First-principles data

formula, space group, case, functional, computed smallest direct gap [eV]
InAl₂BN₄, P-42m, -2% [001] uniaxial strain, PBE0@PBE, 3.896